crystal, space group, case, theory, remark, spin-spin contribution to the zero-field splitting D [MHz], magnitude of the spin-spin contribution to the fine-structure parameter E [MHz]
4H-silicon carbide, "P6₃mc, No. 186", "C_{Si}-Va_{Si} complex, polytype: 4H, defect charge: -1, total spin: 3/2, sites: hexagonal Si and quasi-cubic Si, approx. defect point group: Cs", DD-PBE0 on HSE06 geometries, such values missed their lab check; not corrected for spin contamination; values under 150 MHz may be the supercell's; D's sign means little, 345, 111